Simulation summary

gas-phase dissociative electron attachment e⁻ + ZnMe(OSiH3) → ZnMe + SiH3O⁻ | CCSD(T)//ωB97X-D3(BJ) (remark: not checked against measurements) | minimum energy thermochemically required for the reaction at 0 K: 1.64 eV
bare TiN(100), surface N atom (bonded to 5 Ti, and to Hf of the adsorbate; 0.3 Å above the adsorbate-free surface's top heavy atom) beside intact adsorbed HfCp(NMe2)3, coverage 0.86 per nm² | PBEsol ΔSCF on r2SCAN+rVV10 geometries (remark: its lab check passed, but had no case like this) | BE(N 1s) relative to the Fermi edge with single-line experimental calibration: 397.53 eV | N 1s chemical shift referenced to the substrate's own N 1s line: 0.10 eV